Calculated properties

Formula & Space group & Case & Theory & Remark & Result \\
\hline
ordered Pd$_2$Ge$_{0.5}$Si$_{0.5}$ & P$\bar{6}$ & -0.75% biaxial strain in the (0001) plane & DFT (r2SCAN) & - & DOS within ~0.4 eV of E$_F$ 0.209 states/eV per atom; E$_{strain}$ 0.815 meV per atom; ⟨σ$_∥$⟩ (tension positive) -1.113 GPa \\
Ti3MoS7Se & P3m1 & +1.2% uniaxial strain along [11-20] & WC & doubtful & DOS within ~0.4 eV of E$_F$ 0.335 states/eV per atom \\
Fe3SSe2 & P-6m2 & - & DFT (PBE) & - & DOS within ~0.4 eV of E$_F$ 1.125 states/eV per atom; spin polarization near E$_F$ -42.35 %; largest atomic spin magnetic moment 2.649 μB \\
HfZrNb2O8 & Pmm2 & +1% biaxial strain in the (001) plane, other dimensions held & DFT (PBEsol) & doubtful: the average over energy may be far from the value at the Fermi level itself, and can even change the other way & DOS within ~0.4 eV of E$_F$ 0.488 states/eV per atom \\